Within DFT (r2SCAN), the barium copper chromium fluoride Ba2Cu2CrF12 (space group P-1) is found to have a dNN(Cu–F) of 1.85 angstrom, a dNN(Cr–F) of 1.86 angstrom and a dNN(Ba–F) of 2.70 angstrom.
Within r²SCAN+rVV10, C16H34Cu2N8O2PtS4 (space group P-1) is found to have a volume of 9.8 A^3/atom.